- dehydrated amorphous SiO₂ with strained, exposed Si sites and 1.4 free OH/nm², surface Si atom (bonded to 3 O, and to O of the adsorbate; 1.1 Å below the adsorbate-free surface's top heavy atom) beside reacted CF3COOH (split into C2F3O2 (on Si) and H (on O)), coverage 0.69 per nm²: r2SCAN+rVV10 (remark: one small patch, and a learned potential made the glass; the surface is metastable, as it has a lower form; other products may be lower) shortest Si–O bond 1.62 Å, longest Si–O bond 1.65 Å, Si–O bond length to the adsorbate 1.67 Å